Computed values

r2SCAN gives the recoil ejection of Cl from the surface of amorphous HfO2 after 0.8 per nm² O-to-2 Cl replacements on the bare surface (momentum imparted along the outward normal to Cl lying 0.44 Å below the uppermost atom and held to the surface by 2 Cl-Hf bonds, 1.19 nm² surface cell at 0 K) (remark: not checked against measurements; a learned potential made the glass) a neutral Cl removal energy at frozen geometry of 5.77 eV.

RPBE on r2SCAN geometries predicts that the recoil ejection of F from the surface of Si(110):H (1 H per top Si) + 1.6 HF/nm² (topmost F, bonded to 1 surface Si atom, initial velocity along the outward normal, 1.25 nm² supercell, T = 0 K) (remark: the same calculation in r2SCAN missed its lab check on differences between elements' cohesive energies) has a neutral F removal energy at frozen geometry of 6.30 eV.

HSE06 on r2SCAN geometries gives the recoil ejection of Si from the surface of (2×1)-reconstructed Si0.5Ge0.5(100) surface with every dimer atom capped by a single H (kick along the outward normal to the Si atom, which has 3 Si-Ge and 1 Si-Si bonds to the surface and lies 2.69 Å below the highest atom, 1.22 nm² cell at 0 K) (remark: not checked against measurements) a neutral Si removal energy at frozen geometry of 8.69 eV.

PBEsol on r2SCAN geometries predicts that the recoil ejection of O from the surface of pristine Al(110) after an uptake of 6.7 O atoms nm⁻² (0.90 nm² slab at 0 K, outermost O launched along the outward normal, 2 bonds to substrate Al) (remark: the same calculation in r2SCAN missed its lab check on differences between elements' cohesive energies) has a neutral O removal energy at frozen geometry of 8.89 eV.

HSE06 on r2SCAN geometries gives the recoil ejection of OH from the surface of TMS-capped α-cristobalite SiO2(101) with 2.4 nm⁻² OSi(CH3)3 and 2.4 nm⁻² OH (1.63 nm² cell, 0 K, initial velocity along the outward normal given to the whole OH unit, which is anchored by 1 O-Si bond and whose O sits 4.38 Å below the top atom) (remark: not checked against measurements) an unrelaxed binding energy of OH (cost of removal as a neutral unit, all atoms fixed) of 5.94 eV.

RPBE on r2SCAN geometries predicts that the recoil ejection of MoBr2 from the surface of initially bare Mo(110), then modified (added Br: 7.2 per nm²) (kick along the outward normal to the group MoBr2 as a whole with ligands that it shared with its neighbours, which has 10 Mo-Mo and 4 Br-Mo bonds to the surface and whose Mo lies 2.08 Å below the highest atom, 0.84 nm² cell at 0 K) (remark: the same calculation in r2SCAN missed its lab check on differences between elements' cohesive energies) has an unrelaxed binding energy of MoBr2 (cost of removal as a neutral unit, all atoms fixed) of 8.02 eV.